Simulation summary

r2SCAN meta-GGA gives CsAlF4·2H2O [C2/c] an Al quadrupolar coupling magnitude of 4.31 MHz, a highest NQR transition frequency for Al of 1.27 MHz, an EFG tensor eigenvalue V_zz for O of -13.7 ×10²¹ V/m², an EFG asymmetry (O) of 0.60, an O quadrupolar coupling magnitude of 8.49 MHz and a highest NQR transition frequency for O of 2.40 MHz. r2SCAN meta-GGA gives AlGa5In [P4/mmm, No. 123] an Al quadrupolar coupling magnitude of 0.508 MHz and a highest NQR transition frequency for Al of 0.152 MHz. r2SCAN+rVV10 gives SrGa2Cl8 [P2/c] a Ga quadrupolar coupling magnitude of 7.04 MHz and a highest NQR transition frequency for Ga of 3.64 MHz. r2SCAN meta-GGA predicts that Ba2CaPd4Ge3 [P-4m2] has a Ca quadrupolar coupling magnitude of 3.93 MHz and a highest NQR transition frequency for Ca of 0.841 MHz. r2SCAN meta-GGA predicts that IrCoLaP2 [I-4m2, No. 119] has a Co quadrupolar coupling magnitude of 22.7 MHz, a highest NQR transition frequency for Co of 4.86 MHz, an EFG tensor eigenvalue V_zz for P of -1.30 ×10²¹ V/m² and an EFG asymmetry (P) of 0.43. r2SCAN meta-GGA gives V2GaN [R-3m] a Ga quadrupolar coupling magnitude of 61.8 MHz, a highest NQR transition frequency for Ga of 30.9 MHz, an EFG tensor eigenvalue V_zz for N of 0.11 ×10²¹ V/m², an EFG asymmetry (N) of 0.00, a N quadrupolar coupling magnitude of 0.056 MHz and a highest NQR transition frequency for N of 0.042 MHz. r2SCAN meta-GGA gives Mg2Pd8Sb [C2/m] a Sb quadrupolar coupling magnitude of 117 MHz and a highest NQR transition frequency for Sb of 34.5 MHz. r2SCAN meta-GGA gives Mn2NiSe4 [C2/m, No. 12] a Mn quadrupolar coupling magnitude of 2.05 MHz and a highest NQR transition frequency for Mn of 0.580 MHz. r2SCAN meta-GGA predicts that Al2Co9Ta [P4/mmm, No. 123] has an Al quadrupolar coupling magnitude of 0.875 MHz and a highest NQR transition frequency for Al of 0.263 MHz. r2SCAN meta-GGA gives MnS2 (manganese disulfide) [Fd-3m, No. 227] a S quadrupolar coupling magnitude of 3.82 MHz and a highest NQR transition frequency for S of 1.91 MHz. r2SCAN meta-GGA gives ZnRhHfSc [P4mm, No. 99] a Hf quadrupolar coupling magnitude of 351 MHz, a highest NQR transition frequency for Hf of 75.2 MHz, an EFG tensor eigenvalue V_zz for Rh of -3.73 ×10²¹ V/m², an EFG asymmetry (Rh) of 0.00, an EFG tensor eigenvalue V_zz for Zn of 2.46 ×10²¹ V/m² and an EFG asymmetry (Zn) of 0.00. r2SCAN meta-GGA gives Rh6NiMo2 [C2/m, No. 12] a Ni quadrupolar coupling magnitude of 8.38 MHz and a highest NQR transition frequency for Ni of 4.43 MHz. r2SCAN meta-GGA gives Sr2MgCu2 [P4/mbm] a Mg quadrupolar coupling magnitude of 2.62 MHz, a highest NQR transition frequency for Mg of 0.785 MHz, an EFG tensor eigenvalue V_zz for Cu of 3.32 ×10²¹ V/m², an EFG asymmetry (Cu) of 0.19, a Cu quadrupolar coupling magnitude of 17.7 MHz and a highest NQR transition frequency for Cu of 8.88 MHz. r2SCAN+rVV10 gives C8H8CuN4NaO2Se4 [P21/c, No. 14] a Cu quadrupolar coupling magnitude of 39.8 MHz, a highest NQR transition frequency for Cu of 20.2 MHz, an EFG tensor eigenvalue V_zz for O of -14.0 ×10²¹ V/m², an EFG asymmetry (O) of 0.79, an O quadrupolar coupling magnitude of 8.65 MHz and a highest NQR transition frequency for O of 2.37 MHz. r2SCAN+rVV10 gives C12H8Br2GeN2 [C2/c] a Ge quadrupolar coupling magnitude of 58.5 MHz, a highest NQR transition frequency for Ge of 9.59 MHz, an EFG tensor eigenvalue V_zz for Br of 17.8 ×10²¹ V/m², an EFG asymmetry (Br) of 0.33, a Br quadrupolar coupling magnitude of 133 MHz and a highest NQR transition frequency for Br of 67.6 MHz. r2SCAN meta-GGA gives Ga2Mn3Lu3Si [P-62m, No. 189] a Mn quadrupolar coupling magnitude of 23.7 MHz, a highest NQR transition frequency for Mn of 6.41 MHz, an EFG tensor eigenvalue V_zz for Ga of 2.40 ×10²¹ V/m², an EFG asymmetry (Ga) of 0.46, a Ga quadrupolar coupling magnitude of 9.93 MHz and a highest NQR transition frequency for Ga of 5.14 MHz. r2SCAN+U predicts that BaMn2O9P2 [C2, No. 5] has a Mn quadrupolar coupling magnitude of 24.4 MHz, a highest NQR transition frequency for Mn of 7.26 MHz, an EFG tensor eigenvalue V_zz for P of -2.26 ×10²¹ V/m² and an EFG asymmetry (P) of 0.73. r2SCAN+U+rVV10 predicts that Rb3CuMn2Br9 [P-3m1] has a Mn quadrupolar coupling magnitude of 0.675 MHz and a highest NQR transition frequency for Mn of 0.202 MHz. r2SCAN meta-GGA gives AlZn11La [C2/m, No. 12] an Al quadrupolar coupling magnitude of 3.09 MHz and a highest NQR transition frequency for Al of 0.878 MHz. r2SCAN meta-GGA predicts that Nb6MoCr [I4/mmm] has a Cr quadrupolar coupling magnitude of 1.48 MHz and a highest NQR transition frequency for Cr of 0.741 MHz. r2SCAN meta-GGA gives Nb3Ti3Ge2 [R32, No. 155] a Nb quadrupolar coupling magnitude of 89.1 MHz, a highest NQR transition frequency for Nb of 14.8 MHz, an EFG tensor eigenvalue V_zz for Ge of 0.12 ×10²¹ V/m², an EFG asymmetry (Ge) of 0.00, a Ge quadrupolar coupling magnitude of 0.576 MHz and a highest NQR transition frequency for Ge of 0.096 MHz. r2SCAN+rVV10 gives YPoI [Pmmn] an I quadrupolar coupling magnitude of 266 MHz and a highest NQR transition frequency for I of 79.3 MHz. r2SCAN meta-GGA gives ScCu3Ga2 [P63/mmc] a Ga quadrupolar coupling magnitude of 21.7 MHz and a highest NQR transition frequency for Ga of 10.9 MHz. r2SCAN meta-GGA predicts that AlZn2Ca8 [Immm, No. 71] has an Al quadrupolar coupling magnitude of 2.13 MHz and a highest NQR transition frequency for Al of 0.619 MHz.